Calculated properties

WAs2S2 [Pc] / an optimally tuned hybrid (PBE-based) / tuned share of exact exchange at short range: 24.7 % / spread of the Wannier function that it's tuned on: 3.67 Å²
MgBe<sub>3</sub>Po<sub>2</sub>Te<sub>2</sub> [No. 156] / an optimally tuned hybrid (PBE-based) / tuned share of exact exchange at short range: 40.6 % / spread of the Wannier function that it's tuned on: 2.96 Å²
CsCu<sub>2</sub>VSe<sub>4</sub> [No. 40] / an optimally tuned hybrid (PBE-based) / tuned share of exact exchange at short range: 24.4 % / spread of the Wannier function that it's tuned on: 2.72 Å²
ScH<sub>2</sub>I [No. 14] / an optimally tuned hybrid (PBE-based) / tuned share of exact exchange at short range: 41.6 % / spread of the Wannier function that it's tuned on: 2.48 Å²
CsSi [No. 15] / an optimally tuned hybrid (PBE-based) / tuned share of exact exchange at short range: 26.0 % / spread of the Wannier function that it's tuned on: 7.04 Å²
Ca3CuGa2P3S [R3m] / an optimally tuned hybrid (PBE-based) / tuned share of exact exchange at short range: 21.4 % / spread of the Wannier function that it's tuned on: 3.41 Å²
Na2LiBiO4 [P2/c] / an optimally tuned hybrid (PBE-based) / tuned share of exact exchange at short range: 24.0 % / spread of the Wannier function that it's tuned on: 0.92 Å²
CsLu2CuTeSe3 [Cmcm] / an optimally tuned hybrid (PBE-based) / tuned share of exact exchange at short range: 36.2 % / spread of the Wannier function that it's tuned on: 2.69 Å²
Cu<sub>2</sub>ZnSiSe<sub>2</sub>S<sub>2</sub> [No. 5] / an optimally tuned hybrid (PBE-based) / tuned share of exact exchange at short range: 26.6 % / spread of the Wannier function that it's tuned on: 0.78 Å²
Na<sub>2</sub>W<sub>2</sub>O<sub>7</sub> [No. 64] / an optimally tuned hybrid (PBE-based) / tuned share of exact exchange at short range: 28.3 % / spread of the Wannier function that it's tuned on: 1.05 Å²
Ca2As2O7 [C2/c] / an optimally tuned hybrid (PBE-based) / tuned share of exact exchange at short range: 31.7 % / spread of the Wannier function that it's tuned on: 0.90 Å²
Li<sub>4</sub>GeSe<sub>4</sub> [No. 62] / an optimally tuned hybrid (PBE-based) / tuned share of exact exchange at short range: 38.8 % / spread of the Wannier function that it's tuned on: 2.18 Å²
LuYO2(O2) [Cm] / an optimally tuned hybrid (PBE-based) / tuned share of exact exchange at short range: 34.0 % / spread of the Wannier function that it's tuned on: 1.97 Å²
Ag3TaTe3Se [Pmn21] / an optimally tuned hybrid (PBE-based) / tuned share of exact exchange at short range: 27.1 % / spread of the Wannier function that it's tuned on: 3.74 Å²
BaSrAlTaO6 [P63/mmc] / an optimally tuned hybrid (PBE-based) / tuned share of exact exchange at short range: 30.5 % / spread of the Wannier function that it's tuned on: 1.49 Å²
BiSc<sub>2</sub>SbO<sub>8</sub> [No. 3] / an optimally tuned hybrid (PBE-based) / tuned share of exact exchange at short range: 25.8 % / spread of the Wannier function that it's tuned on: 1.00 Å²